1. orthorhombic Zn2InMg (Cmmm, orthorhombic): DFT (r2SCAN) calculated density 5.934 g/cm³, ⟨dNN⟩ 2.845 Å, lattice parameter along the a axis 5.691 Å, lattice parameter b 8.196 Å, c-axis lattice parameter 3.238 Å, average nearest-neighbor distance at the 12-coordinate In site 2.997 Å
2. cubic BSe (Fm-3m, cubic): r²SCAN+rVV10 calculated density 5.769 g/cm³, ⟨dNN⟩ 2.347 Å, lattice parameter along the a axis 4.693 Å, shortest B–X distance (X any atom) 2.347 Å
3. Sr2Cu (I4/mmm): DFT (r2SCAN) calculated density 3.770 g/cm³, ⟨dNN⟩ 3.266 Å, lattice parameter along the a axis 3.842 Å, c-axis lattice parameter 14.25 Å, average nearest-neighbor distance at the 8-coordinate Cu site 3.266 Å
4. rhombohedral WCd2MgO6 (R3, rhombohedral): DFT-PBEsol calculated density 7.591 g/cm³, ⟨dNN⟩ 1.991 Å, lattice parameter along the a axis 5.412 Å, c-axis lattice parameter 13.69 Å
5. Ba4ZnAu (P4/mmm): DFT (r2SCAN) calculated density 5.212 g/cm³, ⟨dNN⟩ 3.475 Å, lattice parameter along the a axis 5.678 Å, c-axis lattice parameter 8.020 Å, average distance d_avg from Ba to the 4 nearest atoms 3.476 Å
6. orthorhombic Zn2Be2STe3 (Pmm2, orthorhombic): DFT (r2SCAN) calculated density 5.039 g/cm³, ⟨dNN⟩ 2.432 Å, lattice parameter along the a axis 4.021 Å, lattice parameter b 4.044 Å, c-axis lattice parameter 11.42 Å, average nearest-neighbor distance at the 4-coordinate Zn site 2.546 Å
7. TaNb2Ga (P4/mmm): DFT (r2SCAN) calculated density 10.56 g/cm³, ⟨dNN⟩ 2.808 Å, lattice parameter along the a axis 3.389 Å, c-axis lattice parameter 5.976 Å, average nearest-neighbor distance at the 14-coordinate Nb site 3.009 Å
8. tetragonal SnAgNiPd (I-4m2, tetragonal): DFT-PBEsol calculated density 10.61 g/cm³, ⟨dNN⟩ 2.711 Å, lattice parameter along the a axis 4.365 Å, c-axis lattice parameter 6.434 Å, average nearest-neighbor distance at the 12-coordinate Ag site 2.836 Å
9. AgNb2B6 (P6/mmm): DFT (r2SCAN) calculated density 6.899 g/cm³, ⟨dNN⟩ 1.999 Å, lattice parameter along the a axis 5.359 Å, c-axis lattice parameter 3.469 Å, average nearest-neighbor distance at the 12-coordinate Ag site 2.502 Å
10. tetragonal Bi2Ba5OSe (P4/mmm, tetragonal): hybrid DFT (HSE06) calculated density 5.825 g/cm³, ⟨dNN⟩ 3.141 Å, lattice parameter along the a axis 5.202 Å, c-axis lattice parameter 12.63 Å, average nearest-neighbor distance at the 6-coordinate Se site 3.501 Å
11. CuAl5 (P2/m): DFT (r2SCAN) calculated density 3.644 g/cm³, ⟨dNN⟩ 2.714 Å, lattice parameter along the a axis 4.770 Å, lattice parameter b 2.784 Å, c-axis lattice parameter 6.811 Å, β (conventional cell) 90.90 degrees
12. tetragonal SnZn2Te4 (P-42m, tetragonal): DFT (r2SCAN) calculated density 5.595 g/cm³, ⟨dNN⟩ 2.681 Å, lattice parameter along the a axis 6.109 Å, c-axis lattice parameter 6.043 Å, average distance d_avg from Te to the 3 nearest atoms 2.704 Å
13. AgSbSe (Pmn21): DFT (r2SCAN) calculated density 6.760 g/cm³, ⟨dNN⟩ 2.616 Å, lattice parameter along the a axis 4.001 Å, lattice parameter b 5.572 Å, c-axis lattice parameter 6.802 Å, average nearest-neighbor distance at the 6-coordinate Ag site 2.798 Å
14. orthorhombic AlCuPtRh (Pmmm, orthorhombic): DFT (r2SCAN) calculated density 12.12 g/cm³, ⟨dNN⟩ 2.574 Å, lattice parameter along the a axis 3.033 Å, lattice parameter b 4.159 Å, c-axis lattice parameter 4.220 Å, average nearest-neighbor distance at the 12-coordinate Rh site 2.712 Å
15. monoclinic GaTl3P4 (Pm, monoclinic): DFT (r2SCAN) calculated density 6.550 g/cm³, ⟨dNN⟩ 2.490 Å, lattice parameter along the a axis 6.843 Å, lattice parameter b 4.143 Å, c-axis lattice parameter 7.214 Å, β (conventional cell) 90.01 degrees
16. ZrRuGa (P-62m): DFT (r2SCAN) calculated density 8.811 g/cm³, ⟨dNN⟩ 2.619 Å, lattice parameter along the a axis 7.073 Å, c-axis lattice parameter 3.420 Å, average nearest-neighbor distance at the 13-coordinate Zr site 2.977 Å
17. CuAu-ordered AlGaAs2 (P-4m2, tetragonal): DFT (r2SCAN) calculated density 4.486 g/cm³, ⟨dNN⟩ 2.455 Å, lattice parameter along the a axis 4.014 Å, c-axis lattice parameter 5.665 Å, shortest Ga–X distance (X any atom) 2.459 Å
18. cubic Ni5V (F-43m, cubic): DFT (r2SCAN) calculated density 8.630 g/cm³, ⟨dNN⟩ 2.399 Å, lattice parameter along the a axis 6.424 Å, average nearest-neighbor distance at the 16-coordinate V site 2.693 Å
19. monoclinic Zr2SnS2Se4 (C2, monoclinic): r²SCAN+D3(BJ) calculated density 4.974 g/cm³, ⟨dNN⟩ 2.620 Å, lattice parameter along the a axis 6.498 Å, lattice parameter b 11.33 Å, c-axis lattice parameter 6.176 Å, β (conventional cell) 90.03 degrees
20. rhombohedral Ru3Zr2Si (R-3m, rhombohedral): DFT (r2SCAN) calculated density 8.911 g/cm³, ⟨dNN⟩ 2.576 Å, lattice parameter along the a axis 5.386 Å, c-axis lattice parameter 11.43 Å, average nearest-neighbor distance at the 12-coordinate Ru site 2.799 Å
21. tetragonal AlGa2YAs4 (I-42m, tetragonal): DFT (r2SCAN) calculated density 4.520 g/cm³, ⟨dNN⟩ 2.509 Å, lattice parameter along the a axis 5.896 Å, c-axis lattice parameter 11.73 Å, average nearest-neighbor distance at the 4-coordinate Y site 2.755 Å
22. tetragonal NbAlSr2O6 (P4/mmm, tetragonal): hybrid DFT (HSE06) calculated density 5.428 g/cm³, ⟨dNN⟩ 2.080 Å, lattice parameter along the a axis 3.919 Å, c-axis lattice parameter 7.791 Å, average nearest-neighbor distance at the 11-coordinate Sr site 2.758 Å
23. cubic Cu3Si (Pm-3m, cubic): DFT (r2SCAN) calculated density 7.808 g/cm³, ⟨dNN⟩ 2.543 Å, lattice parameter along the a axis 3.596 Å, average nearest-neighbor distance at the 12-coordinate Cu site 2.543 Å
24. cubic SnAgLu2 (Fm-3m, cubic): DFT (r2SCAN) calculated density 10.25 g/cm³, ⟨dNN⟩ 3.119 Å, lattice parameter along the a axis 7.203 Å, average nearest-neighbor distance at the 8-coordinate Lu site 3.119 Å